First-principles data

When a-Ga-Zn-O (Ga:Zn = 5:1) containing an O_i defect (site whose charge-0 minimum is a peroxide ion, with an Ga neighbour at 1.89 Å for one O and Ga neighbours at 1.93 and 1.96 Å for its partner O) is calculated with r2SCAN (remark: a learned potential made the glass; not checked against measurements, and a related check on crystals missed; a single hole may be bound too weakly; one site in one model; a lower form of another sort isn't counted), the effective two-electron correlation energy (U_eff) is -0.88 eV.
When a near-interfacial H_i defect in the SiO₂-on-4H-SiC(11̄00) structure (amorphous SiO₂ layer, 1.8 Å away from interface 2, bonded to 1 oxygen atom(s) when the charge is +1 and 1 when it is -1) is calculated with r2SCAN (remark: one site in one model; involves a charge that breaks a bond of the interface's own; the H stays a proton, with its electrons on the stack's own atoms; the same calculation in HSE06 missed its lab check), the Hubbard U of the defect level, U_eff, with q = 0 as the middle charge state is 0.80 eV.